Computed values

With DFT-r2SCAN, we obtain for an In atom (bonded to 5 O; to 6 O without the defect; 3.39 Å from the defect) at interstitial H (charge -1; as a hydroxyl; nearest metals Zn at 2.3 Å, Zn at 2.4 Å, Zn at 2.5 Å, Zn at 2.6 Å and In at 2.8 Å) in amorphous oxide with a metal composition of In:Ga:Zn = 2:1:3 (remark: not checked against measurements; a learned potential made the glass; metals trap two of the electrons, and in HSE06 such forms are almost never as stable as charge +1; includes a lasting rearrangement of the glass; without the cell's charged background, about 0.2 eV higher per unit of positive charge; with the core hole its sign may differ) an initial-state In 1s binding-energy shift (relative to its element's mean in the defect-free film) of 0.61 eV and an initial-state In 1s binding-energy shift (relative to the same atom without the defect) of 0.50 eV.